{"compound": "TiCoNiGa", "space_group": "F-43m", "system": "(110) surface, 6.1 Å film", "method": "GGA-PBEsol", "surface formation energy [J m-2]": 2.00}